According to r2SCAN+rVV10, a free-standing (110) film of 8 cation layers cut from monoclinic (P21/c) HfO2 (in-plane lattice relaxed, with areas as cut, bare) (remark: the same calculation in HSE06 missed its lab check; the k-mesh can miss a band edge) has a depth of the bulk valence band maximum below the average of the two surface vacuum levels of 6.24 eV. At the one-shot HSE06 on r2SCAN+rVV10 orbitals and geometries level, a substrate-free ZrO2 film 5 cation layers thick, cut parallel to the (111) plane of the monoclinic P21/c crystal (each surface carrying 3 added HCl per 49 Å²) (remark: this method missed its lab check; sensitive to the arrangement of H; the k-mesh can miss a band edge) shows a depth of the bulk valence band maximum below the average of the two surface vacuum levels of 9.07 eV.